Si(100) (2×1) surface with two H per dimer, one on each dimer atom, reaction Si-H* + BCl3 → Si-BCl2* + HCl (ligand exchange on a hydrogen-ended surface), 1.18 nm² slab cell by ωB97M-V//r2SCAN+rVV10 with a CCSD(T) cluster correction (remark: not checked against measurements) → adsorption energy before reaction (negative if bound) -0.32 eV, reaction energy (from the separated reactants to the separated products) 0.49 eV, reaction energy (from the separated reactants to the adsorbed products, before desorption) 0.31 eV, desorption energy of the gaseous product 0.18 eV
hydroxylated α-cristobalite SiO₂(101) (single silanols, 4.9 OH/nm²), reaction O-H* + NbCl5 → O-NbCl4* + HCl (first ligand exchange), periodic cell with a 1.63 nm² cross section by RPBE//r2SCAN+rVV10 (remark: not checked against measurements) → adsorption energy before reaction (negative if bound) 0.25 eV, reaction energy (from the separated reactants to the separated products) 0.06 eV, reaction energy (from the separated reactants to the separated products, at the best site found) 0.43 eV, reaction energy (from the separated reactants to the adsorbed products, before desorption) 0.37 eV, desorption energy of the gaseous product -0.31 eV